First-principles data

## amorphous In-Ga oxide (In:Ga = 1:2), In atom (bonded to 6 O at 2.05 to 2.49 Å), defect-free, quenched sample 6
LAK on r2SCAN geometries results
remark: such values missed their lab check, which had only other elements; a learned potential made the glass
quadrupole coupling C_Q of ¹¹⁵In: -152 MHz

## a shorted capacitor of polar (Pca21) HfO2 (001) between Ti-ended TiN(111) electrodes, 8 cation planes thick, rock-salt TiN strained to fit the film, abrupt single-domain model, polarization counted from cubic fluorite, with 1/2 F added for each outermost cation at its top interface, polarized away from the top interface
r2SCAN+rVV10 results
remark: not checked against measurements
out-of-plane polarization in the film's middle as a share of the bulk's: 99 %

## SiH2I2* → SiHI2* + H* on F-precovered, Si-terminated tetragonal MoSi2(112) (14.5 F/nm²), 1.24 nm² surface supercell
harmonic transition-state theory on rev-vdW-DF2 results
remark: this method missed its lab check on clean surfaces' barriers; the layer has a lower arrangement that the search missed; the surface itself rearranges; the layer rearranges into a higher form than its reference, and a lower one may exist; may include a further rebuilding of the surface
log10 of the reaction probability per collision from the gas (300 °C, if the layer doesn't block it): -11.9

## fluorinated bixbyite Y2O3(111), with 9.3 F per nm², etch step *YF3 + *O + HF(g) + H2O(g) → *YF3-F + *O-H + H2O(g) (HF splitting its H-F bond over YF3 and O, with H2O as the proton's relay), 1.94 nm² cell
RPBE//r2SCAN+rVV10 results
remark: not checked against measurements; the surface has many forms, and lower ones may exist
co-adsorption energy of both molecules before reaction (negative if bound): -0.78 eV
reaction energy (from the separated reactants to the separated products): 0.18 eV
reaction energy (from the separated reactants to the adsorbed products, before desorption): -0.01 eV